Simulation summary

HgMnGaF6 [P321]
functional: r2SCAN meta-GGA
magnetization M: 0.59 μ_B/atom